melt-quenched amorphous InGaZnO<sub>4</sub> (quench rate 270 K/ps), In atom (bonded to 6 O; 3.28 Å from the defect) at an O vacancy holding two H (charge +2; as one H on metal and a hydroxyl; the missing O was bonded to 1 In, 1 Ga and 2 Zn; nearest metals Ga at 1.8 Å, Zn at 2.1 Å, In at 2.3 Å, Zn at 2.5 Å and Zn at 3.3 Å) / r²SCAN (remark: not checked against measurements; a learned potential made the glass; without the cell's charged background, about 0.2 eV higher per unit of positive charge; with the core hole its sign may differ) / ΔE<sub>B</sub>(In 1s, initial state) with respect to the pristine-film In average 0.32 eV / initial-state indium 1s core-electron binding energy minus that of the same atom without the defect 0.18 eV
amorphous In-Ga-Zn oxide (In:Ga:Zn = 5:1:6), In atom (bonded to 5 O and 1 H; to 5 O without the defect; 2.23 Å from the defect) at an O vacancy holding two H (charge 0; as two H on metals; the missing O was bonded to 1 In and 3 Zn; nearest metals Zn at 1.9 Å, Zn at 1.9 Å, In at 2.1 Å, Zn at 2.2 Å and In at 3.6 Å) / r²SCAN (remark: not checked against measurements; a learned potential made the glass; with the core hole its sign may differ) / ΔE<sub>B</sub>(In 1s, initial state) with respect to the pristine-film In average 0.21 eV / initial-state indium 1s core-electron binding energy minus that of the same atom without the defect -0.13 eV